Calculated properties

| Compound | Symmetry | System | Theory | Remark | Result |
|---|---|---|---|---|---|
| freestanding ZrO2 membrane with (001) faces and 6 cation layers, derived from the polar oIII polymorph (Pca2_1) | - | polar axis c, with 2 HCl taken up on each face per 27 Å² cell, faces named by its polarization as cut | LDA on r²SCAN+rVV10 geometries | not checked against measurements | E(parent bulk) − E(monoclinic P21/c bulk) 40.1 meV per cation |
| Cl on O's site in amorphous Ga-Zn oxide (Ga:Zn = 1:5) | - | at an O site originally bonded to Zn at 1.82 Å, Zn at 2.05 Å, Zn at 2.12 Å, Zn at 2.18 Å | r²SCAN | a learned potential made the glass; not checked against measurements; one site in one model | ΔE for filling V_O with ½Cl2 (q = 0 → +1, E_F = E_CBM, negative if favorable) -2.39 eV; ΔE for filling V_O with ½Cl2 (q = +2 → +1, E_F = E_CBM, negative if favorable) -2.33 eV |
| β-Si3N4 | P63/m | As on N's site, 6h N site, charge +2, As relaxed off the site, like an interstitial beside a vacancy, no free-carrier scattering, 1e20 defects/cm³ | r²SCAN + T-matrix and Boltzmann transport | this method missed its lab check on dopants that give free carriers; this method makes the pure crystal's conductivity far too high | mean rate of pure mass-difference scattering of phonons by defects at 2 THz 0.81 ns⁻¹; mean rate of pure mass-difference scattering of phonons by defects at 3 THz 11 ns⁻¹; mean rate of pure mass-difference scattering of phonons by defects at 4 THz 77 ns⁻¹; mean rate of pure mass-difference scattering of phonons by defects at 6 THz 110 ns⁻¹; mean rate of pure mass-difference scattering of phonons by defects at 8 THz 74 ns⁻¹; mean rate of pure mass-difference scattering of phonons by defects at 12 THz 58 ns⁻¹ |
| substrate-free (001) film of beta-Ga2O3 (C2/m) made up of 6 cationic layers | - | indexed on a 12.2 × 3.0 × 5.8 Å cell, 2×1 cell, with 1 × (O replaced by 2 Cl) on each face per 37 Å² cell | one-shot HSE06 on r²SCAN+rVV10 orbitals and geometries | not checked against measurements; the k-mesh can miss a band edge | mean ionization potential (IP) of the top and bottom surfaces 7.76 eV; electron affinity E_vac − E_C (avg. of both sides) 4.44 eV; calculated E_g (counting any surface states) 3.32 eV |